DFT results

We ran r²SCAN with HSE06 band edges on WB₂ deposited on AlGaN₂(101̄0) (remark: this method failed its lab check) and found that its Schottky barrier height for electrons is 1.49 eV and its Schottky barrier height for holes is 2.69 eV.
We ran HSE06 with spin–orbit coupling on the interface of InAlAs (56.25% In) with In₀.₁₈₇₅Ga₀.₈₁₂₅As₀.₆₂₅Sb₀.₃₇₅ (substrate: InP(001)) and found that its barrier height for electrons going from the first layer to the second layer is -0.141 eV, its barrier height for holes going from the first layer to the second layer is -0.600 eV, its calculated band gap E_g of the first layer is 1.293 eV and its calculated band gap E_g of the second layer is 0.552 eV.